Simulation summary

CrMg₃S₄ (Pm3̄m, no. 221) by r2SCAN meta-GGA => volume 17.3 Å³ per atom
AuLuSe₂ (P2/c, no. 13) by r2SCAN+rVV10 => volume 24.9 Å³ per atom
CaCu₄MgO₈ (I4̄, no. 82) by r2SCAN meta-GGA => density 5.18 g/cm³, energy above competing phases 14 meV/atom, cohesive energy 4.39 eV/atom
AsCo₃O₆ (R3, no. 146) by r2SCAN+U => largest atomic moment 2.56 μB, magnetisation 0.00 T, lead of parallel spins over the best other order -6 meV per magnetic atom
Cs₂SiZn (Cmcm, no. 63) by r2SCAN meta-GGA => formation energy -0.08 eV per atom
NiS₄Zr₂ (Cm, no. 8) by r2SCAN meta-GGA => bulk modulus 78 GPa
γ-HMnO₂ (P2₁/c, no. 14) by DFT (PBEsol) => density 4.50 g/cm³; vs experiment: density = 4.34 g/cm³ (manganite)
Cl₅H₄K (I4₁md, no. 109) by r2SCAN+rVV10 => magnetic moment 0.00 μB per atom